{"formula": "(10-10)-oriented β-Si3N4 with HF adsorbed on its bare surface to an areal density of 3.0 nm⁻²", "case": "in-plane supercell area: 1.32 nm2", "xc": "HSE06//r2SCAN+rVV10", "remark": "a rebuilt layer, which a real surface needn't reach", "change in vacuum level on surface modification, aligned to the potential in the slab interior [eV]": -0.26}